Calculated properties

| formula | system | theory | Bader charge on Ti in the ground state [e] | atoms-in-molecules (AIM) charge on Ti with the core vacancy present and its charge counted [e] |
|---|---|---|---|---|
| clean (101)-oriented anatase-type TiO₂ surface | surface Ti atom (bonded to 5 O, and to N of the adsorbate; 0.7 Å below the adsorbate-free surface's top heavy atom) beside intact adsorbed NH3, coverage 0.86 × 10¹⁴ cm⁻² | r2SCAN on r2SCAN+rVV10 geometries | 2.30 | 2.10 |